Computed values

compound; symmetry; case; method; computed minimum direct band gap [eV]
HSScSe; Cmc2₁; +2% biaxial strain in the (010) plane; r²SCAN+rVV10; 1.790